Computed values

Calculations on ScAlGa [I4/mmm] with r2SCAN yield a density of states N(E) averaged over approximately E_F ± 0.2 eV of 0.480 states/eV per atom, a directionally averaged bare plasma frequency of 4.369 eV, a free-carrier plasma energy in the ab plane of 4.479 eV, a Drude plasma frequency for light polarized along c of 4.142 eV, a bulk resistivity × MFP, directional mean of 14.08 10⁻¹⁶ Ω m² and a product of resistivity and electron mean free path in the ab plane of 13.59 10⁻¹⁶ Ω m².

With optB88-vdW, we obtain for Zr6WPt [I4/mmm] (constrained to the Nb6WPt lattice) a density of states N(E) averaged over approximately E_F ± 0.2 eV of 1.092 states/eV per atom.

With r2SCAN, we obtain for AuRhIn2 [P4/mmm] (constrained to the IrRhIn2 lattice) a density of states N(E) averaged over approximately E_F ± 0.2 eV of 0.337 states/eV per atom, a mean Fermi velocity ⟨v_F⟩ of 8.703 10⁵ m/s, a directionally averaged bare plasma frequency of 6.719 eV, a free-carrier plasma energy in the ab plane of 7.167 eV, a Drude plasma frequency for light polarized along c of 5.718 eV and a bulk resistivity × MFP, directional mean of 10.25 10⁻¹⁶ Ω m².

With WC, we obtain for IrAl [P3m1] (constrained to the NiAl lattice) a density of states N(E) averaged over approximately E_F ± 0.2 eV of 0.548 states/eV per atom.

With HSE06, we obtain for CaZnGa2Al [I-4m2] (biaxially strained by +3% in the (001) plane, cell otherwise fixed) a density of states N(E) averaged over approximately E_F ± 0.2 eV of 0.195 states/eV per atom, a strain energy of 15.78 meV per atom and a mean in-plane stress σ_∥ (positive = tensile) of 3.930 GPa.

With mBEEF, we obtain for La2PtPdP2 [P-6m2] a density of states N(E) averaged over approximately E_F ± 0.2 eV of 0.283 states/eV per atom.

With r²SCAN+rVV10, we obtain for Ni5Al3 [Cmmm] a density of states N(E) averaged over approximately E_F ± 0.2 eV of 0.469 states/eV per atom.

With r2SCAN, we obtain for tetragonal YC2 [I4/mmm] (-2% biaxial strain in the (001) plane) a density of states N(E) averaged over approximately E_F ± 0.2 eV of 0.243 states/eV per atom, a mean Fermi velocity ⟨v_F⟩ of 9.640 10⁵ m/s, a strain energy of 9.864 meV per atom and a mean in-plane stress σ_∥ (positive = tensile) of -5.993 GPa.

Calculations on ZrCu2Ga [Fm-3m] with SCAN+rVV10 yield a density of states N(E) averaged over approximately E_F ± 0.2 eV of 0.268 states/eV per atom and a mean Fermi velocity ⟨v_F⟩ of 8.232 10⁵ m/s.

With HSE06, we obtain for Sc3Au2Rh [P4/mmm] a density of states N(E) averaged over approximately E_F ± 0.2 eV of 0.478 states/eV per atom.

With optB88-vdW, we obtain for LaZr2Ir2 [I4/mmm] (pressurized to 3 GPa) a density of states N(E) averaged over approximately E_F ± 0.2 eV of 0.742 states/eV per atom.

Calculations on Fe3CoMn2 [P4/mmm] (pressurized to 10 GPa) with BEEF-vdW (remark: doubtful) yield a density of states N(E) averaged over approximately E_F ± 0.2 eV of 1.132 states/eV per atom, a degree of spin polarisation around E_F of -20.31 % and a max. atomic spin moment m_s of 1.934 Bohr magnetons.